Computed values

Within DFT-PBEsol, orthorhombic PdPtCo2 (Pmmm, no. 47) is found to have a magnetic moment of 1.12 μB/atom.

RbFeF3 (Pm-3m) was studied in LDA (VWN) (remark: not the ground state), where its magnetic moment equals 0.00 μB/atom. As measured, RbFeF3 (phase not stated) has a saturation moment per atom of 0.103 μB (1.46 K, weak spontaneous moment).

Within DFT-PBEsol, tetragonal VHfO4 (I-4m2, no. 119) (initial structure: F222) is found to have a magnetic moment of 0.17 μB/atom.

Within RPBE, cubic Al2CoO4 (Fd-3m, no. 227) (constrained to the CoFe2O4 lattice) is found to have a magnetic moment of 0.43 μB/atom.

orthorhombic CuIrF8 (Imm2, no. 44) (uniaxial [100] strain of -0.75%) was studied in DFT-PBE, where its magnetic moment equals 0.20 μB/atom.

VPtTe4 (C2/m) (-0.75% uniaxial strain along [001]) was studied in PBE+D3(BJ), where its magnetic moment equals 0.25 μB/atom.

TiCo (P4/nmm) was studied in DFT-PBE, where its magnetic moment equals 0.60 μB/atom.

orthorhombic Ni2CoFeB4 (Pmm2, no. 25) (ordered, space group Pmm2, 20% unlike pairs) was studied in DFT-PBE, where its magnetic moment equals 0.17 μB/atom.

Within DFT (LDA), cubic PtCo3 (Pm-3m, no. 221) is found to have a magnetic moment of 1.34 μB/atom.

Within PBE+U, orthorhombic Fe2Lu2O5 (Pbam, no. 55) is found to have a magnetic moment of 0.00 μB/atom.

Within r2SCAN+rVV10, rhombohedral BiAlPd2Fe4 (R3m, no. 160) is found to have a magnetic moment of 1.39 μB/atom.

orthorhombic VO2 (Pmc2_1, no. 26) (+3% biaxial strain parallel to (001)) was studied in revTPSS (remark: not the ground state), where its magnetic moment equals 0.00 μB/atom.